First-principles data

RuLiN (No. 186)
functional: PBEsol
bulk modulus: 107 GPa